| formula | space group | case | theory | remark | calculated smallest direct gap [eV] | measured |
|---|---|---|---|---|---|---|
| Ti₂ZrSe₆ | C2/m | sheet, 1 layer | r2SCAN+D3(BJ)-ATM | doubtful: the gap is so narrow that the bands may be crossed or inverted | 0.194 | - |
| MgPbSSe | P-6m2 | (11-20) surface, 10.0 Å film | HSE06 | - | 1.698 | - |
| ZnSe | Pmmn | (010) surface, 6.1 Å film | r2SCAN | - | 2.380 | bulk ZnSe (F-43m): band gap 2.58 eV (298 K) |
| Bi₂AlGa (112̄0) surface | R3m | 4.5 Å film | HSE06 | - | 1.703 | - |